crystal	symmetry	case	functional	remark	smallest-magnitude principal component of A(²⁷Al) [MHz]	intermediate-magnitude principal component of A(²⁷Al) [MHz]	largest-magnitude principal value of the ²⁷Al hyperfine tensor [MHz]
alpha-alumina	-	silver replacing aluminum, charge +1, spin 1/2, about C1 symmetry, nucleus: Al with 6 O at 1.82 to 1.99 Å, 2.85 Å from the atom with the most spin	HSE06	the isotropic part lacks core polarization	-6.34	-7.23	-7.94
w-aluminum nitride	-	zinc replacing aluminum, charge +1, spin 1, about Cs symmetry, nucleus: Al with 4 N at 1.87 to 1.93 Å, 1.93 Å from the atom with the most spin	HSE06	the isotropic part lacks core polarization	-8.60	-10.8	-10.8
rutile SnO2	P42/mnm	Al on Sn's site next to Ga on Sn's site, charge -1, spin 1/2, about Cs symmetry, nucleus: Al with 6 O at 1.87 to 2.09 Å, part of the defect, 2.09 Å from the atom with the most spin	HSE06	the isotropic part lacks core polarization	-11.3	-14.1	-14.3
ordered Hf0.5Zr0.5O2	No. 7	tantalum–aluminum complex (Ta(Hf)–Al(Hf)), polar orthorhombic phase, Hf and Zr in alternate (001) planes, charge +1, spin 1/2, about C1 symmetry, nucleus: Al with 6 O at 1.91 to 1.98 Å, part of the defect, 1.95 Å from the atom with the most spin	HSE06	the isotropic part lacks core polarization	-24.6	-27.2	-27.6